Calculated properties

formula  symmetry  case  measured  functional  remark  result
Cs2MoOI5  I4mm, No. 107  -  -  HSE06  not the ground state  density 4.212 g/cm3; mean nearest-neighbour distance 2.851 Å; a 8.308 Å; lattice parameter c 11.56 Å; average I-site bond length (first coordination sphere) 2.825 Å
NaLiIn2Te4  I-4, No. 82  -  -  r2SCAN  without LO-TO splitting  top zone-centre optical mode 263 cm-1
IrCuIn4  P4/mmm, No. 123  -  -  HSE06  -  volume 21.2 Å³/atom
AgBa2Br5  C2/c, No. 15  with the lattice vectors of AgPb2Br5  -  HSE06  -  calculated minimum vertical band gap 3.618 eV
Ca2ZnO3  Immm, No. 71  with the lattice vectors of Sr2ZnO3  -  PBEsol  -  calculated energy gap 1.09 eV
TiIrAgAl6  P4mm, No. 99  -  -  HSE06  -  calculated energy gap 0.00 eV
Nb2S  P4/nmm, No. 129  uniaxial strain ∥ [110]: +2%  -  PBEsol+DMFT  -  largest screened d-shell local moment in the paramagnetic phase 0.085 μ_B; max. instantaneous d moment 1.712 μ_B; m*/m_band 1.112
Ca4Po3Te  Pm-3m  +1.2% biaxial strain in the (001) plane  -  PBEsol  doubtful  mean electronic dielectric constant ε_∞ 7.614; n_avg (long-wavelength limit, mean over directions) 2.759
CaAuMnSi2  I-4m2  -  -  MACE-MPA-0 (machine-learned potential)  -  Hill shear modulus 46.03 GPa; Young's modulus (Voigt–Reuss–Hill average) 115.7 GPa; elastic tensor component C11 136.2 GPa; elastic tensor component C12 37.67 GPa; elastic tensor component C13 56.35 GPa; elastic tensor component C33 143.9 GPa
RbKNa2SeS  Imm2, No. 44  -  -  SevenNet-0 (machine-learned potential)  -  ΔE_f -1.09 eV per atom
Zn4SeS2Te  I-4, No. 82  biaxial ε_∥ = -1%, (100) plane  -  r2SCAN  -  lowest zone-centre optic mode frequency (negative when imaginary) 73.71 cm-1; mean electronic dielectric constant ε_∞ 6.348; n_avg (long-wavelength limit, mean over directions) 2.519
Ca2MgN2  C2/m, No. 12  biaxial ε_∥ = +1%, (001) plane  -  HSE06  -  volume 17.7 Å³/atom
LiCa2PSe  P4/mmm, No. 123  biaxial ε_∥ = -4.5%, (001) plane  -  HSE06  -  calculated energy gap 2.08 eV
Li6Cl2IBr3  P1, No. 1  -  -  CAM-B3LYP  -  calculated energy gap 8.47 eV
tantalum diselenide  P-6m2, No. 187  biaxial ε_∥ = -3%, (0001) plane  unstrained TaSe2 (2H, P63/mmc): band gap 0 eV (a metal, no gap)  r2SCAN  -  calculated energy gap 0.00 eV
SrMgAu2Si2  P-3m1, No. 164  -  -  PBEsol  -  density of electronic states g(E) within roughly 0.2 eV on either side of the Fermi level 0.357 states/eV per atom; Hill shear modulus 41.11 GPa; Young's modulus (Voigt–Reuss–Hill average) 105.4 GPa; elastic tensor component C11 179.4 GPa; elastic tensor component C12 69.94 GPa; elastic tensor component C13 48.55 GPa